| compound | symmetry | case | method | result |
|---|---|---|---|---|
| MgCdZn2S4 | Pm | +3% biaxial strain in the (001) plane, other dimensions held | GGA-PBE | mean nearest-neighbour distance 2.431 Å; shortest Cd–neighbor distance in the first coordination shell 2.589 Å; maximum distance from Cd to its first-shell neighbors 2.596 Å |
| BaTaS3 | P63/mmc | on the lattice of BaTiS3 | GGA-PBEsol | mean nearest-neighbour distance 2.636 Å; average of the 6 shortest interatomic distances from the Ta site 2.465 Å |
| Zr3Cu | Pm-3m | -1.5% uniaxial strain along [111], other dimensions held | r²SCAN | mean nearest-neighbour distance 3.012 Å; shortest Cu–neighbor distance in the first coordination shell 3.012 Å; maximum distance from Cu to its first-shell neighbors 3.042 Å |
| GeHf3O8 | C2 | +2.25% shear strain between [001] and [010] | GGA-PBEsol | mean nearest-neighbour distance 1.851 Å; shortest O–neighbor distance in the first coordination shell 1.745 Å; maximum distance from O to its first-shell neighbors 1.943 Å |
| KNaF2 | R-3m | +4.5% shear strain between [11-20] and [0001] | GGA-PBEsol | mean nearest-neighbour distance 2.391 Å; shortest F–neighbor distance in the first coordination shell 2.336 Å; maximum distance from F to its first-shell neighbors 2.634 Å |
| CuAlO2 | C2/m | on the lattice of CuCrO2 | GGA-PBEsol | mean nearest-neighbour distance 1.910 Å; average of the 6 shortest interatomic distances from the Al site 1.943 Å |
| TiPtSSe3 | P3m1 | on the lattice of HfPtSSe3 | PBE+D3(BJ) | mean nearest-neighbour distance 2.516 Å; average of the 6 shortest interatomic distances from the Ti site 2.546 Å |
| AgFeGa4Se8 | C2 | +4.5% shear strain between [010] and [100] | GGA-PBE | mean nearest-neighbour distance 2.435 Å; shortest Ag–neighbor distance in the first coordination shell 2.633 Å; maximum distance from Ag to its first-shell neighbors 2.645 Å |
| VC | P-6m2 | +2% biaxial strain in the (0001) plane, other dimensions held | GGA-PBEsol | mean nearest-neighbour distance 2.119 Å; shortest C–neighbor distance in the first coordination shell 2.119 Å; maximum distance from C to its first-shell neighbors 2.119 Å |
| MgRh4O8 | R3m | on the lattice of MgCo4O8 | GGA-PBEsol | mean nearest-neighbour distance 1.922 Å; mean first-shell distance at the Rh site 1.939 Å |
| TaNbO5 | Pm | -2.25% uniaxial strain along [100], other dimensions held | GGA-PBE | mean nearest-neighbour distance 1.924 Å; shortest O–neighbor distance in the first coordination shell 1.870 Å; maximum distance from O to its first-shell neighbors 2.197 Å |
| CoSn2 | I4/mcm | +3% biaxial strain in the (001) plane, other dimensions held | GGA-PBEsol | mean nearest-neighbour distance 2.742 Å; shortest Co–neighbor distance in the first coordination shell 2.700 Å; maximum distance from Co to its first-shell neighbors 2.762 Å |
| Cs2PbSnCl6 | P4/mmm | +3.6% shear strain between [110] and [001] | GGA-PBEsol | mean nearest-neighbour distance 2.991 Å; shortest Cs–neighbor distance in the first coordination shell 3.862 Å; maximum distance from Cs to its first-shell neighbors 4.025 Å |
| WMoTe4 | P21/m | +3% shear strain between [010] and [001] | PBE+D3(BJ) | mean nearest-neighbour distance 2.732 Å; shortest Mo–neighbor distance in the first coordination shell 2.700 Å; maximum distance from Mo to its first-shell neighbors 2.874 Å |
| Hg6Sn2Se7Te | Pm | on the lattice of Pb6Sn2Se7Te | GGA-PBEsol | mean nearest-neighbour distance 2.676 Å; average of the 6 shortest interatomic distances from the Hg site 3.088 Å |
| Ga4S3Te3 | C2/m | on the lattice of As4S3Te3 | r2SCAN+rVV10 | mean nearest-neighbour distance 2.501 Å; mean first-shell distance at the Ga site 2.602 Å |
| SnMoS4 | P-6m2 | +2% biaxial strain in the (0001) plane, other dimensions held | PBE+D3(BJ) | mean nearest-neighbour distance 2.522 Å; shortest Mo–neighbor distance in the first coordination shell 2.475 Å; maximum distance from Mo to its first-shell neighbors 2.475 Å |
| MoIrCoNi | Pmmm | +4.5% shear strain between [100] and [001] | GGA-PBEsol | mean nearest-neighbour distance 2.552 Å; shortest Ir–neighbor distance in the first coordination shell 2.552 Å; maximum distance from Ir to its first-shell neighbors 2.669 Å |
| Ti2RuIrO8 | Cmm2 | -3% uniaxial strain along [010], other dimensions held | GGA-PBE | mean nearest-neighbour distance 1.930 Å; shortest Ti–neighbor distance in the first coordination shell 1.908 Å; maximum distance from Ti to its first-shell neighbors 2.054 Å |
| Ti2SiGe | P21/m | +1% biaxial strain in the (001) plane, other dimensions held | GGA-PBEsol | mean nearest-neighbour distance 2.521 Å; shortest Si–neighbor distance in the first coordination shell 2.411 Å; maximum distance from Si to its first-shell neighbors 2.846 Å |
| FeMn2Ni | P4/mmm | on the lattice of FePt2Ni | LDA | mean nearest-neighbour distance 2.609 Å; average of the 12 shortest interatomic distances from the Mn site 2.632 Å |
| BaSrZr2O6 | P4/mmm | on the lattice of BaSrTi2O6 | GGA-PBEsol | mean nearest-neighbour distance 2.118 Å; average of the 6 shortest interatomic distances from the Zr site 1.965 Å |
| In2AlGaO6 | Cm | +4.5% biaxial strain in the (100) plane, other dimensions held | GGA-PBEsol | mean nearest-neighbour distance 1.954 Å; shortest Ga–neighbor distance in the first coordination shell 1.898 Å; maximum distance from Ga to its first-shell neighbors 1.923 Å |
| Bi2Sb4Se2Te7 | Cm | +3% biaxial strain in the (100) plane, other dimensions held | PBE+D3(BJ) | mean nearest-neighbour distance 2.984 Å; shortest Sb–neighbor distance in the first coordination shell 2.790 Å; maximum distance from Sb to its first-shell neighbors 3.227 Å |
| Ga2AlN3 | P3m1 | +2.25% shear strain between [1-100] and [0001] | GGA-PBE | mean nearest-neighbour distance 1.929 Å; shortest Ga–neighbor distance in the first coordination shell 1.951 Å; maximum distance from Ga to its first-shell neighbors 1.983 Å |
| SnSi3 | Imm2 | on the lattice of GeSi3 | GGA-PBEsol | mean nearest-neighbour distance 2.334 Å; average of the 4 shortest interatomic distances from the Sn site 2.505 Å |
| In2NAs | P3m1 | +1% biaxial strain in the (0001) plane, other dimensions held | GGA-PBEsol | mean nearest-neighbour distance 2.303 Å; shortest In–neighbor distance in the first coordination shell 2.170 Å; maximum distance from In to its first-shell neighbors 2.318 Å |
| Hf2TiSe6 | - | two-dimensional crystal, -2% uniaxial strain in its plane, at right angles to a shortest lattice vector | GGA-PBEsol | mean nearest-neighbour distance 2.576 Å; z_max − z_min of the atomic positions 3.156 Å; shortest Se–neighbor distance in the first coordination shell 2.557 Å; maximum distance from Se to its first-shell neighbors 2.646 Å; in-plane lateral strain 0.397 % |
| rhombohedral perovskite KNbO3 | - | +2% biaxial strain in the (0001) plane, other dimensions held | GGA-PBE | mean nearest-neighbour distance 2.056 Å; shortest O–neighbor distance in the first coordination shell 1.873 Å; maximum distance from O to its first-shell neighbors 1.873 Å |
| Cd2ZnSe3 | I-4m2 | -3% biaxial strain in the (001) plane, other dimensions held | GGA-PBE | mean nearest-neighbour distance 2.540 Å; shortest Cd–neighbor distance in the first coordination shell 2.620 Å; maximum distance from Cd to its first-shell neighbors 2.625 Å |
| InSbSeTe2 | R3m | +1.5% uniaxial strain along [1-100], other dimensions held | PBE+D3(BJ) | mean nearest-neighbour distance 2.904 Å; shortest In–neighbor distance in the first coordination shell 2.758 Å; maximum distance from In to its first-shell neighbors 3.116 Å |
| MgHg3Se4 | Pm | on the lattice of MgHg3S4 | r²SCAN | mean nearest-neighbour distance 2.510 Å; average of the 4 shortest interatomic distances from the Se site 2.577 Å |